Hf2ZrN2 (hafnium zirconium nitride) [R-3m, rhombohedral], +1.2% (10-10) biaxial strain
functional: PBE
V/N: 14.4 Å3/atom